Calculated properties

Q: What does a mean-field microkinetic model on optB88-vdW//rev-vdW-DF2 (worse than guessing on published processes) give for thermal atomic layer deposition of WSi₂ on Si-terminated tetragonal WSi₂(112) using W((CH₃)₃CN)2(N(CH₃)₂)2 followed by Si₃H₈ (doses: 10 Pa for 2 s then 100 Pa for 10 s, with 5 s purges) (remark: this model missed its lab check; growth from the precursor alone may be false; the model has no sink for the precursor's carbon, so any that stays limits growth; saturation is unsure, as dense layers rebuild the surface; no growth of WSi2, with solid Si3N4 favoured; that may be false, as this functional puts deposition too far uphill; not yet steady)?
A: The net Si growth per cycle (300 °C) is 0.021 atoms/nm².

Task: estimate the result of a mean-field microkinetic model on RPBE//rev-vdW-DF2 (worse than guessing on published processes) for thermal TiSi₂ ALD on Si-terminated C49-TiSi₂(021) (a < c < b) using TiI₄/SiH₃CH₃ cycles (doses: 10 Pa for 2 s then 100 Pa for 10 s, with 5 s purges) (remark: this model missed its lab check; saturation is unsure, as dense layers rebuild the surface; no growth of TiSi2, with solid TiC favoured; that may be false, as this functional puts deposition too far uphill; not yet steady).
Answer: net Si growth per cycle (400 °C) -0.051 atoms/nm² and net Ti growth per cycle (400 °C) -0.024 atoms/nm²

Task: estimate the result of a mean-field microkinetic model on RPBE//rev-vdW-DF2 (worse than guessing on published processes) for thermal ALD of Ti5Si3 on Si/Ti-terminated Ti5Si3(0001) from TiI4, then Si3H8 (doses: 10 Pa for 2 s then 100 Pa for 10 s, with 5 s purges) (remark: this model missed its lab check; some by-products' volatility is assumed; no growth of Ti5Si3; that may be false, as this functional puts deposition too far uphill).
Answer: net Si growth per cycle (100 °C) 0.00 atoms/nm², net Ti growth per cycle (100 °C) 0.00 atoms/nm², net Si growth per cycle (300 °C) 0.00 atoms/nm² and net Ti growth per cycle (300 °C) 0.00 atoms/nm²

Task: estimate the result of a mean-field microkinetic model on r2SCAN+rVV10//rev-vdW-DF2 (worse than guessing on published processes) for thermal ALD of NbSi₂ on Si-terminated NbSi₂(101̄2) using Nb(CH₃O)₅ and then SiH₄ (doses: 10 Pa for 2 s then 100 Pa for 10 s, with 5 s purges) (remark: this model missed its lab check; growth from the precursor alone may be false; the model has no sink for the precursor's carbon, so any that stays limits growth; saturation is unsure, as dense layers rebuild the surface; no growth of NbSi2, with solid SiO2 favoured; that may be false, as this functional puts deposition too far uphill).
Answer: net Si growth per cycle (400 °C) 0.0056 atoms/nm²

Q: What does a mean-field microkinetic model on RPBE//rev-vdW-DF2 (worse than guessing on published processes) give for thermal ALD of TiSi on Si-terminated TiSi(210) (axes b < c < a) from TiCpCl3, then SiH4, then H2 (doses: 10 Pa for 2 s then 100 Pa for 10 s then 100 Pa for 10 s, with 5 s purges) (remark: this model missed its lab check; the model has no sink for the precursor's carbon, so any that stays limits growth; some by-products' volatility is assumed; no growth of TiSi; that may be false, as this functional puts deposition too far uphill)?
A: The net Si growth per cycle (100 °C) is 0.00 atoms/nm², the net Ti growth per cycle (100 °C) is 0.00 atoms/nm², the net Si growth per cycle (400 °C) is 0.048 atoms/nm² and the net Ti growth per cycle (400 °C) is 0.024 atoms/nm².